[r²SCAN] RuPd7Pt4 [P-3m1]: Ru magnetic moment = -0.11 μ_B
[r²SCAN] FePd3 [I4/mmm]: Fe magnetic moment = 3.52 μ_B; vs measured: FePd3 (Pm-3m): ordered moment = 2.86 μB (for Fe, ordered alloy, neutron diffraction)
[r²SCAN+rVV10] Na3Ce2VSe6 [C2/m]: Ce magnetic moment = 0.70 μ_B, V magnetic moment = 2.40 μ_B
[r²SCAN] MnFeCuGe2 [Pmma]: Mn magnetic moment = 2.78 μ_B, Fe magnetic moment = 2.32 μ_B